Relaxed structures from a DFT study of these cases:
- a Ge dangling bond (backed by two Si and one Ge) with N in place of the Ge near the interface of SiO2 on relaxed Si0.25Ge0.75(001)
- a Ge dangling bond (backed by two Si and one Ge) near the interface of SiO2 on relaxed Si0.25Ge0.75(001)

They can include metastable forms and reference structures, such as a clean host or a free molecule. Learned potentials proposed many of the starting structures, and made any amorphous part.

A periodic cell (Ge69H3NO72Si66, charge -2), relaxed in r2SCAN:
211
Lattice="11.2212 0 0 0 11.2212 0 0.0683 0.5976 30.4881" pbc="T T T"
O 10.591 5.543 0.095
O 11.148 0.324 0.333
O 5.38 9.3 0.442
O 3.579 11.128 0.421
Ge 6.68 1.177 0.495
Ge 1.682 7.424 0.489
Si 4.805 4.824 0.707
Si 6.688 6.387 0.72
Si 0.979 1.493 0.805
Si 10.094 10.382 0.821
Si 9.642 4.489 0.892
Si 5.89 8.379 1.711
Si 2.771 0.38 1.81
Ge 5.675 2.941 1.927
Ge 2.92 5.817 1.874
Ge 8.353 0.193 2.028
Ge 0.105 8.652 1.959
Ge 11.06 3.037 2.11
Ge 8.319 5.755 2.317
Ge 4.178 1.605 3.327
Ge 1.463 4.413 3.336
Ge 4.311 7.275 3.285
Ge 7.054 9.826 3.318
Ge 1.588 10.036 3.312
Ge 9.869 7.276 3.424
Ge 9.716 1.6 3.523
Ge 7.019 4.2 3.589
Ge 5.598 0.092 4.693
Si 2.92 8.635 4.747
Ge 0.043 0.141 4.754
Si 2.833 3.01 4.758
Ge 0.039 5.793 4.786
Ge 5.577 5.754 4.798
Si 8.482 8.618 4.826
Si 8.442 2.948 4.993
Ge 1.442 1.603 6.142
Ge 1.482 7.234 6.133
Ge 7.001 1.498 6.203
Si 4.179 4.371 6.179
Si 9.865 4.389 6.212
Ge 7.069 7.177 6.153
Si 4.235 9.986 6.161
Si 9.86 9.984 6.179
Ge 5.625 8.595 7.548
Ge 2.861 0.178 7.562
Ge 0.032 2.989 7.582
Ge 5.593 2.975 7.57
Ge 2.825 5.778 7.577
Ge 8.466 5.775 7.593
Ge 0.039 8.608 7.573
Ge 8.466 11.348 7.594
Ge 4.203 1.613 9.047
Ge 9.849 1.575 9.01
Ge 7.054 4.347 9.006
Ge 1.44 4.367 9.021
Ge 4.231 7.189 9.004
Ge 9.838 7.212 9.02
Ge 1.478 9.982 9.012
Ge 7.029 9.964 9.003
Si 8.464 2.967 10.395
Ge 5.616 5.749 10.426
Ge 11.219 5.746 10.419
Si 2.869 8.587 10.414
Si 8.416 8.602 10.384
Ge 0.055 11.386 10.424
Ge 5.625 11.39 10.427
Si 2.849 3.041 10.451
Si 9.795 9.98 11.698
Ge 1.491 1.617 11.832
Ge 7.068 1.616 11.812
Si 9.819 4.327 11.786
Ge 1.465 7.148 11.78
Ge 7.028 7.209 11.797
Si 4.235 9.969 11.791
Si 4.216 4.4 11.872
Ge 11.122 8.521 13.02
Ge 8.405 5.712 13.146
Ge 0.039 3.028 13.231
Ge 5.64 8.643 13.235
Ge 2.905 11.381 13.214
Ge 8.499 11.38 13.157
Ge 5.602 2.978 13.251
Ge 2.865 5.821 13.336
Ge 1.258 9.963 14.349
Ge 9.845 7.062 14.538
Ge 9.813 1.645 14.623
Ge 7.115 10.036 14.629
Ge 4.416 1.437 14.747
Ge 6.959 4.47 14.681
Ge 1.507 4.296 14.77
Ge 4.12 7.436 14.784
Si 8.497 8.512 15.872
Ge 11.222 11.353 15.941
Si 8.415 3.065 15.982
Si 2.563 8.968 16.045
Si 2.882 2.723 16.097
Ge 0.078 5.833 16.12
Ge 5.519 5.944 16.132
Ge 5.671 11.079 16.302
N 2.983 10.401 16.8
Si 2.064 0.527 17.108
Si 10.258 9.487 17.083
Si 7.233 1.512 17.245
Si 4.253 4.252 17.331
Si 0.833 7.867 17.256
Ge 9.936 4.23 17.441
Si 7.065 7.368 17.38
H 10.944 3.178 17.926
O 8.447 0.975 18.291
O 7.775 6.29 18.372
O 6.499 8.527 18.419
Si 5.583 2.647 18.458
O 3.312 5.048 18.484
O 9.832 9.927 18.63
O 1.933 0.663 18.767
O 4.41 1.574 18.917
O 1.01 7.699 18.915
Si 8.904 5.487 19.192
Si 8.979 11.102 19.338
Si 2.972 1.53 19.636
Si 2.395 4.559 19.719
O 0.914 5.189 19.657
O 2.271 2.975 19.772
O 9.957 6.572 19.816
O 6.189 3.167 19.889
Si 6.631 9.173 19.886
Si 0.34 6.674 19.959
O 7.661 10.412 20.011
O 5.162 9.66 20.415
O 9.953 0.598 20.457
O 8.156 4.806 20.48
Si 6.704 4.256 20.928
O 5.602 5.444 21.023
O 7.138 8.031 20.956
O 3.229 1 21.145
O 3.013 5.027 21.14
O 3.914 7.478 21.229
O 0.702 7.118 21.476
Si 4.213 5.947 21.656
Si 4.382 8.967 21.657
Si 10.57 11.456 21.908
O 0.96 11.482 22.148
O 3.104 9.817 22.152
O 10.102 9.931 22.158
Si 2.572 11.348 22.313
O 6.841 3.507 22.354
Si 6.917 8.008 22.554
O 5.498 8.765 22.855
O 9.909 1.21 23.021
Si 0.498 6.866 23.044
O 6.91 6.498 23.13
O 4.212 5.83 23.278
O 8.112 8.726 23.336
O 11.038 5.433 23.366
Si 9.654 9.119 23.461
O 10.692 7.925 23.684
O 3.104 0.63 23.771
O 1.905 6.985 23.824
Si 6.561 3.062 23.866
O 5.186 2.238 24.038
Si 9.319 1.932 24.333
O 7.71 2.018 24.317
O 9.875 3.425 24.389
Si 3.211 6.295 24.459
Si 10.145 4.975 24.63
Si 7.177 5.928 24.621
Si 4.08 1.369 24.83
O 6.556 4.43 24.763
O 8.776 5.818 24.81
O 9.691 10.015 24.773
O 2.824 4.997 25.329
O 3.937 7.38 25.412
O 9.764 1.179 25.7
O 3.188 2.416 25.678
O 6.537 6.99 25.685
O 4.765 11.571 25.914
O 10.982 5.162 25.996
Si 10.218 10.879 25.984
O 0.615 10.788 26.102
Si 3.232 3.858 26.385
Si 5.194 7.585 26.409
O 5.218 9.151 26.849
O 4.669 4.162 27.06
Si 4.514 10.584 27.19
O 9.585 10.266 27.344
O 2.905 10.443 27.352
Si 1.423 11.034 27.489
O 2.195 3.843 27.601
Si 10.741 5.095 27.583
O 1.321 1.385 27.807
O 5.006 6.697 27.753
O 9.237 5.598 27.935
O 10.949 3.572 28.142
Si 5.246 5.152 28.195
O 6.813 4.763 28.314
O 0.594 6.109 28.263
Si 1.183 2.878 28.383
O 5.045 11.166 28.629
Si 10.305 9.747 28.696
O 0.643 10.226 28.657
O 10.346 8.152 28.886
Si 8.078 5.441 29.052
Si 0.196 7.08 29.508
O 4.53 4.966 29.633
H 7.43 2.318 29.731
O 7.538 6.84 29.716
O 1.572 2.854 29.942
O 9.499 10.404 29.924
O 8.675 4.483 30.234
Si 5.106 11.343 30.272
H 2.747 9.04 30.421

A periodic cell (Ge69H3NO72Si66, charge -1, net moment 1 μB), relaxed in r2SCAN:
211
Lattice="11.2212 0 0 0 11.2212 0 0.0683 0.5976 30.4881" pbc="T T T"
O 10.589 5.541 0.106
O 11.138 0.317 0.344
O 5.374 9.298 0.449
O 3.574 11.125 0.428
Ge 6.675 1.172 0.496
Ge 1.676 7.421 0.488
Si 4.797 4.82 0.71
Si 6.68 6.383 0.723
Si 0.971 1.487 0.805
Si 10.083 10.374 0.823
Si 9.635 4.485 0.894
Si 5.883 8.374 1.714
Si 2.764 0.378 1.811
Ge 5.671 2.937 1.927
Ge 2.912 5.815 1.877
Ge 8.345 0.188 2.032
Ge 0.1 8.646 1.959
Ge 11.053 3.032 2.11
Ge 8.313 5.752 2.318
Ge 4.174 1.603 3.326
Ge 1.457 4.408 3.336
Ge 4.303 7.271 3.289
Ge 7.046 9.822 3.323
Ge 1.582 10.031 3.312
Ge 9.863 7.272 3.422
Ge 9.712 1.596 3.524
Ge 7.014 4.196 3.589
Si 2.915 8.633 4.748
Ge 5.589 11.311 4.694
Ge 0.041 0.138 4.754
Si 2.831 3.006 4.758
Ge 0.033 5.789 4.784
Ge 5.573 5.75 4.796
Si 8.479 8.614 4.826
Si 8.439 2.946 4.993
Ge 1.441 1.598 6.142
Ge 1.477 7.231 6.13
Ge 6.997 1.494 6.197
Si 4.177 4.367 6.177
Si 9.862 4.386 6.213
Ge 7.066 7.173 6.153
Si 4.228 9.984 6.166
Si 9.857 9.981 6.177
Ge 5.627 8.596 7.545
Ge 2.853 0.174 7.571
Ge 0.033 2.986 7.578
Ge 5.592 2.97 7.564
Ge 2.823 5.776 7.57
Ge 8.464 5.773 7.595
Ge 0.033 8.603 7.57
Ge 8.462 11.347 7.587
Ge 4.207 1.611 9.044
Ge 9.845 1.575 8.999
Ge 7.053 4.339 9.003
Ge 1.44 4.367 9.014
Ge 4.228 7.191 8.99
Ge 9.838 7.209 9.022
Ge 1.46 9.977 9.016
Ge 7.037 9.961 9.001
Si 2.851 3.042 10.441
Si 8.475 2.968 10.393
Ge 11.222 5.742 10.417
Ge 5.615 5.754 10.407
Si 2.863 8.58 10.405
Si 8.421 8.603 10.392
Ge 0.03 11.384 10.426
Ge 5.636 11.388 10.421
Si 9.785 9.979 11.733
Ge 1.476 1.622 11.806
Ge 7.087 1.609 11.808
Si 9.826 4.327 11.79
Si 4.215 4.416 11.849
Ge 1.462 7.145 11.78
Ge 7.037 7.193 11.786
Si 4.235 9.965 11.768
Ge 11.134 8.519 13.039
Ge 0.044 3.023 13.231
Ge 5.645 3.027 13.199
Ge 8.422 5.717 13.153
Ge 5.613 8.603 13.203
Ge 2.884 11.372 13.162
Ge 8.493 11.388 13.211
Ge 2.856 5.809 13.331
Ge 1.294 9.948 14.359
Ge 4.365 1.519 14.608
Ge 9.856 7.068 14.553
Ge 7.092 9.947 14.616
Ge 9.861 1.631 14.657
Ge 6.982 4.471 14.685
Ge 1.496 4.302 14.777
Ge 4.133 7.4 14.773
Si 8.52 8.508 15.916
Si 8.443 3.062 15.987
Si 2.678 8.999 16.029
Ge 0.08 11.344 15.968
Si 2.914 2.745 16.073
Ge 0.097 5.857 16.142
Ge 5.545 5.943 16.14
Ge 5.678 11.261 16.111
N 3.248 10.48 16.657
Si 2.208 0.537 17.054
Si 10.3 9.502 17.109
Si 7.233 1.54 17.286
Si 4.275 4.259 17.337
Si 0.907 7.91 17.278
Si 7.071 7.37 17.407
Ge 9.936 4.251 17.482
H 10.94 3.189 17.955
O 8.439 0.924 18.267
O 7.762 6.3 18.415
O 6.479 8.547 18.407
Si 5.608 2.682 18.5
O 3.299 5.034 18.463
O 2.058 0.593 18.713
O 9.851 9.92 18.652
O 1.065 7.713 18.931
O 4.46 1.614 18.996
Si 8.913 5.525 19.237
Si 8.976 11.083 19.355
Si 2.989 1.522 19.644
O 0.916 5.197 19.647
O 2.233 2.949 19.705
Si 2.384 4.537 19.702
O 9.984 6.624 19.791
O 6.3 3.225 19.869
Si 6.61 9.166 19.893
Si 0.368 6.691 19.966
O 7.648 10.402 20.01
O 5.137 9.647 20.409
O 9.936 0.605 20.46
O 8.191 4.878 20.555
Si 6.734 4.299 20.965
O 5.597 5.452 21.024
O 7.118 8.021 20.953
O 3.027 4.978 21.116
O 3.194 1.012 21.159
O 3.882 7.462 21.218
O 0.72 7.111 21.486
Si 4.196 5.934 21.653
Si 4.353 8.951 21.652
Si 10.547 11.457 21.92
O 3.08 9.813 22.138
O 10.069 9.934 22.151
O 0.938 11.475 22.155
Si 2.549 11.342 22.325
O 6.833 3.514 22.369
Si 6.895 7.998 22.557
O 5.471 8.749 22.845
O 9.885 1.213 23.025
O 6.892 6.49 23.135
Si 0.491 6.867 23.056
O 4.182 5.819 23.27
O 8.088 8.725 23.331
O 11.031 5.433 23.369
Si 9.631 9.119 23.459
O 10.674 7.927 23.67
O 3.095 0.619 23.776
O 1.892 6.992 23.842
Si 6.548 3.063 23.883
O 5.172 2.236 24.038
Si 9.305 1.932 24.345
O 7.696 2.02 24.332
O 9.867 3.423 24.391
Si 3.199 6.292 24.466
Si 10.136 4.972 24.634
Si 7.167 5.928 24.631
Si 4.069 1.365 24.836
O 6.539 4.433 24.776
O 8.767 5.816 24.806
O 9.674 10.016 24.769
O 2.814 4.993 25.334
O 3.94 7.374 25.408
O 9.755 1.173 25.706
O 3.174 2.412 25.678
O 6.536 6.995 25.691
O 4.756 11.569 25.917
O 10.972 5.162 25.999
Si 10.205 10.871 25.986
O 0.601 10.776 26.102
Si 3.219 3.852 26.39
Si 5.188 7.582 26.415
O 5.207 9.148 26.854
O 4.656 4.153 27.067
Si 4.503 10.581 27.194
O 9.571 10.255 27.344
O 2.894 10.442 27.355
Si 1.41 11.028 27.489
O 2.18 3.838 27.603
Si 10.73 5.091 27.585
O 1.304 1.379 27.805
O 4.997 6.691 27.755
O 9.226 5.597 27.937
O 10.935 3.568 28.144
Si 5.236 5.146 28.199
O 6.802 4.756 28.321
O 0.584 6.103 28.268
Si 1.168 2.871 28.382
O 5.035 11.162 28.633
Si 10.293 9.741 28.697
O 0.631 10.22 28.659
O 10.334 8.146 28.895
Si 8.068 5.436 29.053
Si 0.187 7.075 29.51
O 4.52 4.965 29.638
H 7.432 2.318 29.739
O 7.528 6.835 29.721
O 1.559 2.846 29.942
O 9.488 10.399 29.927
O 8.668 4.481 30.238
Si 5.099 11.339 30.273
H 2.744 9.039 30.433

A periodic cell (Ge69H3NO72Si66, charge +1, net moment 1 μB), relaxed in r2SCAN:
211
Lattice="11.2212 0 0 0 11.2212 0 0.0683 0.5976 30.4881" pbc="T T T"
O 10.653 5.516 0.136
O 11.159 0.325 0.363
O 3.601 11.141 0.437
Ge 6.698 1.184 0.49
Ge 1.703 7.437 0.491
O 5.397 9.316 0.456
Si 4.816 4.829 0.713
Si 6.696 6.395 0.724
Si 0.99 1.5 0.811
Si 10.102 10.386 0.834
Si 9.655 4.489 0.899
Si 5.906 8.391 1.712
Si 2.792 0.4 1.812
Ge 5.704 2.951 1.926
Ge 2.936 5.833 1.879
Ge 8.365 0.208 2.036
Ge 0.134 8.663 1.967
Ge 11.07 3.04 2.122
Ge 8.34 5.774 2.316
Ge 4.204 1.625 3.328
Ge 1.48 4.424 3.331
Ge 4.328 7.288 3.291
Ge 7.072 9.84 3.324
Ge 1.618 10.054 3.319
Ge 9.891 7.291 3.422
Ge 9.732 1.611 3.533
Ge 7.046 4.217 3.588
Ge 5.619 0.111 4.692
Ge 0.07 0.162 4.754
Si 2.861 3.032 4.754
Ge 0.062 5.808 4.781
Ge 5.606 5.775 4.793
Si 8.511 8.638 4.825
Si 2.956 8.657 4.756
Si 8.471 2.973 4.999
Ge 1.47 1.629 6.139
Ge 1.505 7.258 6.119
Ge 7.026 1.519 6.192
Si 4.207 4.394 6.17
Si 9.896 4.412 6.219
Ge 7.1 7.197 6.151
Si 4.278 10.005 6.179
Si 9.889 10.007 6.173
Ge 2.883 0.198 7.554
Ge 8.503 0.159 7.578
Ge 0.074 3.023 7.588
Ge 5.623 2.998 7.551
Ge 2.859 5.817 7.554
Ge 8.498 5.804 7.594
Ge 0.063 8.628 7.562
Ge 5.695 8.627 7.568
Ge 4.231 1.637 9.016
Ge 9.879 1.602 8.995
Ge 1.475 4.433 9.013
Ge 7.084 4.367 8.988
Ge 4.265 7.223 8.979
Ge 9.869 7.246 9.023
Ge 1.494 10.001 9
Ge 7.125 9.996 9.032
Si 8.507 3 10.377
Si 2.891 3.089 10.403
Ge 5.655 5.791 10.388
Ge 11.243 5.798 10.432
Si 2.892 8.606 10.391
Ge 0.077 11.409 10.416
Ge 5.667 11.423 10.391
Si 8.523 8.643 10.457
Si 4.274 9.988 11.729
Ge 7.112 1.63 11.771
Ge 1.495 1.693 11.754
Si 4.264 4.429 11.813
Si 9.844 4.366 11.777
Ge 1.513 7.19 11.807
Ge 7.068 7.229 11.776
Si 9.929 10.014 11.833
Ge 2.994 0.278 13.061
Ge 8.447 5.759 13.142
Ge 0.047 3.05 13.211
Ge 5.711 3.08 13.169
Ge 0.081 8.54 13.246
Ge 5.628 8.642 13.186
Ge 8.505 11.413 13.177
Ge 2.861 5.761 13.283
Ge 1.367 10.372 14.463
Ge 4.417 1.587 14.575
Ge 9.748 1.741 14.601
Ge 9.864 7.061 14.604
Ge 7.135 9.947 14.584
Ge 6.976 4.547 14.678
Ge 4.144 7.353 14.689
Ge 1.491 4.305 14.761
Si 8.48 8.485 15.931
Si 2.904 2.736 16.025
Si 8.403 3.142 15.992
Ge 5.86 11.407 16.006
Ge 11.044 11.48 16.025
Si 2.641 8.694 16.148
Ge 0.046 5.774 16.168
Ge 5.501 5.935 16.164
N 2.593 10.372 16.165
Si 1.973 0.606 16.951
Si 10.231 9.494 17.129
Si 7.277 1.601 17.324
Si 4.244 4.222 17.349
Si 0.755 7.8 17.323
Si 7.03 7.361 17.432
Ge 9.906 4.211 17.528
H 10.889 3.117 17.964
O 8.475 0.935 18.262
O 3.241 5.003 18.431
O 7.756 6.284 18.4
O 6.436 8.536 18.415
Si 5.598 2.662 18.531
O 2.167 0.453 18.577
O 9.83 9.92 18.669
O 1.018 7.64 18.946
O 4.484 1.538 18.954
Si 8.876 5.502 19.261
Si 8.951 11.085 19.385
Si 3.003 1.432 19.579
O 2.228 2.856 19.579
O 0.887 5.115 19.65
Si 2.357 4.454 19.682
O 9.966 6.575 19.812
O 6.235 3.206 19.91
Si 6.571 9.158 19.912
Si 0.349 6.606 20.008
O 7.591 10.415 19.973
O 5.085 9.609 20.405
O 9.905 0.596 20.486
O 8.147 4.845 20.551
Si 6.691 4.287 21.002
O 5.572 5.455 21.022
O 7.11 8.024 20.956
O 3.144 0.922 21.087
O 3.034 4.875 21.079
O 3.812 7.416 21.18
O 0.732 7.026 21.505
Si 4.148 5.896 21.64
Si 4.296 8.897 21.648
Si 10.514 11.439 21.957
O 3.03 9.769 22.132
O 10.034 9.914 22.158
O 0.907 11.461 22.154
Si 2.517 11.306 22.316
O 6.809 3.507 22.393
Si 6.867 7.975 22.567
O 5.417 8.684 22.827
O 9.85 1.19 23.056
O 6.895 6.465 23.133
Si 0.463 6.813 23.083
O 4.125 5.798 23.249
O 8.036 8.741 23.34
O 11.016 5.374 23.381
Si 9.594 9.089 23.466
O 10.605 7.865 23.624
O 3.089 0.616 23.737
Si 6.521 3.055 23.913
O 1.852 6.971 23.879
O 5.151 2.221 24.037
Si 9.281 1.903 24.391
O 7.676 2.025 24.36
O 9.884 3.375 24.46
Si 3.179 6.277 24.479
Si 7.157 5.912 24.642
Si 10.13 4.933 24.664
Si 4.048 1.345 24.832
O 6.495 4.431 24.79
O 8.752 5.766 24.815
O 9.693 9.959 24.786
O 2.83 4.974 25.348
O 3.942 7.367 25.388
O 9.704 1.114 25.737
O 3.155 2.388 25.679
O 6.534 6.999 25.684
O 4.731 11.538 25.901
O 10.977 5.173 26.011
Si 10.192 10.824 26.012
O 0.589 10.767 26.128
Si 3.222 3.825 26.401
Si 5.18 7.572 26.411
O 5.189 9.133 26.865
O 4.659 4.108 27.09
Si 4.492 10.57 27.197
O 9.561 10.196 27.365
O 2.886 10.443 27.381
Si 1.398 11.022 27.514
O 2.176 3.827 27.607
Si 10.741 5.103 27.6
O 4.985 6.662 27.737
O 1.283 1.371 27.836
O 9.239 5.615 27.95
O 10.935 3.581 28.166
Si 5.24 5.127 28.199
O 6.812 4.759 28.326
O 0.6 6.117 28.275
Si 1.163 2.871 28.394
O 5.042 11.163 28.629
Si 10.288 9.722 28.727
O 0.624 10.205 28.683
O 10.329 8.134 28.964
Si 8.075 5.447 29.055
Si 0.21 7.071 29.53
H 7.473 2.338 29.749
O 4.537 4.965 29.651
O 7.533 6.846 29.725
O 1.569 2.862 29.953
O 9.492 10.407 29.952
O 8.678 4.501 30.249
Si 5.117 11.35 30.263
H 2.774 9.057 30.448

A periodic cell (Ge69H3NO72Si66), relaxed in r2SCAN:
211
Lattice="11.2212 0 0 0 11.2212 0 0.0683 0.5976 30.4881" pbc="T T T"
O 10.607 5.531 0.115
O 11.139 0.318 0.357
O 3.579 11.13 0.435
Ge 6.679 1.174 0.499
Ge 1.68 7.423 0.49
O 5.376 9.303 0.46
Si 4.8 4.822 0.718
Si 6.682 6.386 0.729
Si 0.971 1.491 0.809
Si 10.083 10.375 0.828
Si 9.639 4.487 0.896
Si 5.886 8.379 1.72
Si 2.769 0.386 1.814
Ge 5.68 2.94 1.931
Ge 2.916 5.821 1.884
Ge 8.347 0.192 2.04
Ge 0.107 8.65 1.962
Ge 11.055 3.035 2.118
Ge 8.32 5.759 2.321
Ge 4.18 1.611 3.329
Ge 1.461 4.412 3.34
Ge 4.308 7.277 3.297
Ge 7.049 9.827 3.333
Ge 1.59 10.037 3.316
Ge 9.87 7.279 3.426
Ge 9.717 1.599 3.532
Ge 7.024 4.202 3.592
Ge 5.59 0.098 4.7
Ge 0.051 0.144 4.758
Si 2.84 3.014 4.763
Ge 0.038 5.796 4.788
Ge 5.584 5.758 4.799
Si 2.924 8.642 4.756
Si 8.488 8.622 4.831
Si 8.448 2.954 5
Ge 1.453 1.605 6.148
Ge 1.484 7.239 6.13
Ge 7.003 1.5 6.197
Si 4.189 4.375 6.179
Si 9.871 4.395 6.221
Ge 7.077 7.179 6.158
Si 4.234 9.995 6.181
Si 9.867 9.989 6.18
Ge 2.856 0.183 7.59
Ge 0.049 2.997 7.582
Ge 5.604 2.976 7.564
Ge 2.836 5.789 7.566
Ge 8.475 5.783 7.606
Ge 0.043 8.61 7.572
Ge 5.647 8.612 7.55
Ge 8.473 11.359 7.585
Ge 9.852 1.589 8.995
Ge 7.063 4.343 9.005
Ge 1.457 4.384 9.013
Ge 4.239 7.211 8.981
Ge 9.855 7.219 9.032
Ge 1.45 9.986 9.034
Ge 7.069 9.969 9.011
Ge 4.225 1.621 9.051
Si 8.501 2.984 10.397
Si 2.865 3.057 10.438
Ge 5.625 5.774 10.389
Ge 11.242 5.753 10.425
Si 2.872 8.59 10.403
Si 8.452 8.614 10.416
Ge 5.667 11.401 10.423
Ge 11.224 11.392 10.444
Si 4.255 9.976 11.749
Ge 1.462 1.644 11.779
Ge 7.131 1.615 11.814
Si 9.847 4.343 11.803
Si 4.226 4.449 11.832
Ge 1.476 7.161 11.791
Ge 7.066 7.182 11.776
Si 9.784 9.986 11.807
Ge 5.713 3.101 13.14
Ge 11.183 8.538 13.093
Ge 2.887 11.4 13.098
Ge 0.055 3.031 13.244
Ge 8.46 5.737 13.174
Ge 5.621 8.58 13.166
Ge 2.856 5.811 13.338
Ge 8.476 11.398 13.305
Ge 1.392 9.967 14.385
Ge 4.347 1.628 14.457
Ge 9.877 7.098 14.589
Ge 9.924 1.623 14.71
Ge 7.029 4.471 14.7
Ge 7.022 9.896 14.662
Ge 1.485 4.327 14.797
Ge 4.192 7.372 14.756
Si 2.99 2.804 16.029
Si 8.43 3.004 16.021
Si 8.55 8.538 15.972
Si 2.867 9.044 16.015
Ge 0.21 11.349 16.011
Ge 5.457 11.291 15.988
Ge 0.105 5.877 16.189
Ge 5.604 5.951 16.153
N 3.615 10.591 16.54
Si 2.412 0.609 17.001
Si 10.366 9.534 17.144
Si 7.142 1.469 17.314
Si 1.007 7.974 17.313
Si 4.326 4.283 17.35
Si 7.1 7.382 17.448
Ge 9.905 4.244 17.553
H 10.917 3.183 18.011
O 8.375 0.834 18.235
O 3.294 5.017 18.444
O 6.458 8.561 18.413
O 7.758 6.316 18.477
Si 5.665 2.745 18.554
O 2.285 0.549 18.652
O 9.885 9.926 18.679
O 1.145 7.747 18.958
O 4.544 1.756 19.212
Si 8.928 5.577 19.309
Si 8.96 11.059 19.373
O 2.177 2.928 19.649
O 0.92 5.219 19.617
Si 3.023 1.549 19.689
Si 2.369 4.52 19.68
O 10.027 6.697 19.749
O 6.543 3.35 19.773
Si 6.588 9.152 19.918
Si 0.407 6.719 19.968
O 7.644 10.37 20.033
O 5.111 9.638 20.415
O 9.905 0.617 20.462
O 8.246 5.013 20.685
Si 6.791 4.357 20.996
O 5.582 5.435 21.014
O 7.087 8.001 20.967
O 3.03 4.936 21.09
O 3.122 1.023 21.197
O 3.861 7.442 21.207
O 0.742 7.096 21.497
Si 4.178 5.913 21.647
Si 4.321 8.933 21.657
Si 10.504 11.451 21.932
O 3.049 9.8 22.13
O 9.999 9.933 22.14
O 0.893 11.437 22.177
O 6.809 3.495 22.353
Si 2.504 11.321 22.356
Si 6.864 7.982 22.575
O 5.437 8.733 22.849
O 9.852 1.214 23.028
O 6.856 6.471 23.142
Si 0.479 6.859 23.067
O 4.148 5.8 23.26
O 8.056 8.706 23.35
O 11.012 5.428 23.369
Si 9.598 9.112 23.46
O 10.653 7.927 23.646
O 3.065 0.592 23.799
Si 6.521 3.049 23.877
O 1.872 6.986 23.863
O 5.147 2.216 24.017
O 7.672 2.016 24.333
Si 9.281 1.927 24.358
O 9.852 3.414 24.401
Si 3.184 6.281 24.473
Si 10.12 4.965 24.638
Si 7.145 5.911 24.64
Si 4.055 1.351 24.842
O 6.509 4.418 24.767
O 8.745 5.801 24.802
O 9.664 10.009 24.767
O 2.81 4.981 25.339
O 3.937 7.363 25.402
O 9.728 1.161 25.712
O 3.171 2.403 25.685
O 6.523 6.981 25.701
O 4.754 11.56 25.918
O 10.958 5.166 25.999
Si 10.19 10.861 25.992
O 0.587 10.777 26.106
Si 3.216 3.843 26.399
Si 5.175 7.574 26.421
O 5.192 9.14 26.858
O 4.652 4.144 27.078
Si 4.495 10.576 27.198
O 9.56 10.237 27.348
O 2.885 10.448 27.356
Si 1.398 11.028 27.491
O 2.174 3.834 27.609
Si 10.724 5.097 27.588
O 1.286 1.378 27.812
O 4.98 6.684 27.761
O 9.222 5.605 27.943
O 10.928 3.575 28.149
Si 5.228 5.142 28.207
O 6.798 4.761 28.329
O 0.581 6.11 28.265
Si 1.157 2.872 28.386
O 5.03 11.156 28.637
Si 10.285 9.737 28.704
O 0.623 10.216 28.662
O 10.327 8.144 28.919
Si 8.064 5.442 29.058
Si 0.189 7.074 29.514
H 7.444 2.324 29.75
O 4.519 4.962 29.651
O 7.525 6.84 29.729
O 1.552 2.849 29.946
O 9.485 10.404 29.934
O 8.666 4.489 30.245
Si 5.1 11.34 30.274
H 2.75 9.044 30.443
